First-principles data

Crystal; System; Theory; Remark; Result
the aqueous cleavage of the Si-Br bond of Si(SiH3)3-Br (a cluster model of silicon after a halogen's etch) by OH⁻; 6 further explicit waters, etchant at 1 mol/L, an alternative to the lowest path found, associative path; PBE0-D3(BJ)/SMD//B3LYP-D4; "this method missed its lab check; rough, as a constrained structure stands in for a saddle"; ΔG‡(25 °C, largest rise from reactants or any earlier minimum) 36.8 kJ/mol
gaseous Mg(OEt)2; name: diethoxomagnesium; binary-encounter-Bethe (BEB) theory on G0W0 levels//ωB97X-D3(BJ); this method missed its lab check; peak value of the total electron ionisation cross-section Q_ion 18.5 Å²
P21/c-phase ZrO2 with 6.25% of the cation sites taken by La and 3.12% of the anion sites taken by Cl; stress-free, one quasi-random Zr30La2O62Cl2 cell; HSE06 on r2SCAN+rVV10 geometries; not checked against measurements; computed band gap (counting any defect levels) 5.17 eV
the aqueous half-reaction [TiOCl(H2O)4]⁺ + e⁻ ⇌ [TiCl(OH)2(H2O)3]; -; PBE0-D3(BJ)/SMD//B3LYP-D4 with no outer waters and a literature proton hydration energy; "the same calculation in ωB97M-V/SMD missed its lab check; the method's mean absolute error on like measurements is 0.38 V"; E⁰ vs. standard hydrogen electrode -0.26 V
TaH3(NH3)Cp2 adsorbed on N-terminated ε-TaN(10-11); -; rev-vdW-DF2; "this method missed its lab check; an adsorbate's ring lies on the surface, and has nearly left its metal; some starts fell apart, so it may be short-lived"; energy of formation from Ta(s), CH4(g), NH3(g) and H2(g) 7.26 eV
amorphous In-Ga-Zn-O (In:Ga:Zn = 1:2:1); "O atom (bonded to 3 Ga; 2.88 Å from the defect) at an O vacancy holding one H (charge -1; as H on metal; the missing O was bonded to 1 In and 2 Ga; nearest metals Ga at 1.7 Å, Ga at 2.1 Å, Ga at 2.5 Å, In at 3.2 Å and In at 3.4 Å)"; DFT (r2SCAN); "not checked against measurements; a learned potential made the glass; metals trap two of the electrons, and in HSE06 such forms are almost never as stable as charge +1; includes a lasting rearrangement of the glass; without the cell's charged background, about 0.2 eV higher per unit of positive charge; with the core hole its sign may differ"; "O 1s binding energy shift without final-state effects, relative to the O average in the defect-free film -0.02 eV; initial-state ΔBE(O 1s) vs. the same atom without the defect 0.03 eV"
Si(001)-2×1 surface without adsorbates; "band of the scissor of GeH2 bonded to C and Si (mixed with the rock of CH3 bonded to Ge; one mode per cell) at the reacting site after the step GeH3CH3(g) → GeH2CH3* + H* (at the two atoms of one dimer (bare Si and bare Si)), 2.4 nm² cell"; r2SCAN+rVV10; the product may have lower forms; harmonic frequency ω 866 cm^-1
amorphous In-Ga-Zn-O (In:Ga:Zn = 3:1:1); "O atom (neighbours Zn at 2.07 Å (which has 4 O), In at 2.10 Å (5 O), In at 2.27 Å (4 O), In at 2.29 Å (6 O); 1.7 Å from the defect) at an O vacancy (charge +2; the missing O was bonded to 2 In and 2 Zn; nearest metals In at 2.0 Å, In at 2.2 Å, Zn at 2.6 Å, Zn at 2.9 Å and Zn at 3.1 Å), 1 eV broadening, energy scale calibrated to ZnO's measured peak"; r2SCAN with a full core hole; "such values missed their lab check; a learned potential made the glass; includes a lasting rearrangement of the glass"; "O K-edge absorption threshold (taken at a cross-section of 0.25 Mb) 531.21 eV; centre of gravity of the oxygen K-edge X-ray absorption spectrum over 528–548 eV 538.31 eV; O K-edge XAS peak position (1st of 4 peaks) 532.8 eV; O K-edge absorption peak energy (2nd of 4 peaks) 535.1 eV; E_peak (O K-edge absorption, peak 3 of 4) 539.2 eV; energy of the 4th of 4 peaks in the oxygen K-edge X-ray absorption spectrum 544.7 eV"
initially unpassivated ZrN(100) with oxygen adsorbed to an areal density of 7.2 atoms/nm²; 0.84 nm² cell; r2SCAN+rVV10; "a rebuilt layer, which a real surface needn't reach; the slab may be too thin"; "mean net atomic charge (Bader) before modification, surface Zr that gains 1 added O neighbours 1.99 e; Q_Bader (mean, after modification) of surface Zr bonded to 1 added O 2.39 e; initial mean bond distance to back-bonded N neighbours, intact bonds, for surface Zr that takes up 1 added O 2.268 Å; mean bond distance from surface Zr carrying 1 added O to its back-bonded N neighbours, intact bonds, after modification 2.259 Å"
amorphous Ga-Zn mixed oxide with a molar Ga-to-Zn ratio of 2:1; "O atom (bonded to 3 Ga; 3.01 Å from the defect) at an O vacancy with one H 3.4 Å away (charge +1; as H on metal; the missing O was bonded to 2 Ga and 1 Zn; the metals nearest to the vacant site are Ga at 1.7 Å, Ga at 2.0 Å, Zn at 2.1 Å, Ga at 3.3 Å and Zn at 3.4 Å)"; DFT (r2SCAN); "not checked against measurements; a learned potential made the glass; without the cell's charged background, about 0.2 eV higher per unit of positive charge; with the core hole its sign may differ"; "O 1s binding energy shift without final-state effects, relative to the O average in the defect-free film 0.46 eV; initial-state ΔBE(O 1s) vs. the same atom without the defect 0.04 eV"
gas-phase proton-transfer reaction MoF5 + N2H4 → Mo(NH2NH)F4 + HF; -; transition-state theory with Eckart tunneling on CCSD(T)//ωB97X-D3(BJ); "the same calculation in ωB97M-V missed its lab check on rates; overstated, as the saddle lies below the reactants; its basis overbinds saddles with such heavy atoms, so the barrier is probably too low"; "base-10 logarithm of the limiting high-pressure rate constant k∞ in cm³ molecule⁻¹ s⁻¹ at 100 °C -9.6; base-10 logarithm of the limiting high-pressure rate constant k∞ in cm³ molecule⁻¹ s⁻¹ at 200 °C -10.4; base-10 logarithm of the limiting high-pressure rate constant k∞ in cm³ molecule⁻¹ s⁻¹ at 300 °C -11.2; base-10 logarithm of the limiting high-pressure rate constant k∞ in cm³ molecule⁻¹ s⁻¹ at 400 °C -11.7"
amorphous In-Zn mixed oxide with a molar In-to-Zn ratio of 1:3; "O atom (neighbours Zn at 1.92 Å (which has 4 O), Zn at 1.95 Å (3 O), Zn at 1.98 Å (4 O), Zn at 2.05 Å (4 O); 2.71 Å from the defect) at an O vacancy (charge 0; the missing O was bonded to 1 In and 3 Zn; nearest metals Zn at 1.5 Å, Zn at 1.5 Å, In at 2.1 Å, Zn at 2.5 Å and Zn at 3.0 Å), 1 eV broadening, energy scale calibrated to ZnO's measured peak"; r2SCAN with a full core hole; "such values missed their lab check; a learned potential made the glass; it may ionize in a larger cell"; "O K-edge absorption threshold (taken at a cross-section of 0.25 Mb) 531.84 eV; centre of gravity of the oxygen K-edge X-ray absorption spectrum over 528–548 eV 538.55 eV; O K-edge XAS peak position (1st of 2 peaks) 534.4 eV; O K-edge absorption peak energy (2nd of 2 peaks) 536.8 eV"
cyclo[C(C)CHCHCHCH]* on Si-terminated HfSi(210) (b < c < a setting); -; rev-vdW-DF2; this method missed its lab check; formation energy referenced to gas-phase CH4 and H2 6.48 eV
(2×1)-reconstructed Si0.5Ge0.5(100) surface with each dimer atom capped by a single H; band of the bend of GeH bonded to three Si (2 modes per cell) at the reacting site after the step Si-H* + Hf(NEtMe)4 → Si-Hf(NEtMe)3* + HNEtMe, 1.2 nm² cell; r2SCAN+rVV10; "one random arrangement of the alloy; the product may have lower forms"; "ω_harm (intensity-weighted mean) 581 cm^-1; harmonic freq. (deuterated, H → D) 418 cm^-1"
single Ru adatom on the Cu_0.75Sn_0.25 top layer of Cu(100); -; r2SCAN+rVV10; "a lower site may have been missed; the added element's arrangement is assumed"; "distance to the closest Cu atom at the transition state for the easiest surface hop 2.31 Å; hTS of the easiest hop (zero at the clean surface's outermost atom) 1.29 Å; Bader charge at the saddle point of the lowest-barrier hop -0.11 e; magnitude of the adatom's Hirshfeld spin moment at the transition state of the lowest-barrier hop 1.98 μ_B"
amorphous In-Ga oxide (In:Ga = 3:1); "Ga atom (neighbours O at 1.86, 1.87, 1.97 and 2.01 Å; H at 1.69 Å; nearest metal In at 3.19 Å; 1.69 Å from the defect) at an O vacancy holding one H (charge +1; as H on metal; the missing O was bonded to 3 In and 1 Ga; nearest metals Ga at 1.8 Å, In at 2.2 Å, In at 2.3 Å, In at 2.8 Å and Ga at 3.4 Å)"; LAK ΔSCF on r2SCAN geometries; "not checked against measurements; a learned potential made the glass; without the cell's charged background, about 0.2 eV higher per unit of positive charge"; Ga 2p binding energy relative to the average for gallium in the defect-free film -0.05 eV